Calculations on BaIrPdO6 (space group P312, trigonal) with GGA-PBEsol (remark: doubtful: two programs disagree under PBEsol) yield a density of states within about 0.2 eV of the Fermi level of 0.483 states/eV per atom.